Calculated properties

Within GW (G0W0 from PBEsol), Sr₃SeTe₂ in Immm is found to have a calculated E_gap of 2.84 eV.